| Compound | Space group | Functional | Result |
|---|---|---|---|
| Al₂GaP₂As | I-4m2, tetragonal | PET-OMat-S+D3(BJ) (machine-learned potential) | elastic constant C44 58.29 GPa; Poisson's ratio (Hill average) 0.265; Vickers hardness (empirical estimate) 6.802 GPa; longitudinal speed of sound in a polycrystal 6.406 km/s; transverse speed of sound in a polycrystal 3.625 km/s; elastic Debye temperature 434.8 K |
| ordered Hg₀.₅Zn₀.₅Te | P3m1, trigonal | PBEsol | elastic constant C44 14.79 GPa; Poisson's ratio (Hill average) 0.329; longitudinal speed of sound in a polycrystal 3.119 km/s; transverse speed of sound in a polycrystal 1.575 km/s; elastic Debye temperature 167.0 K |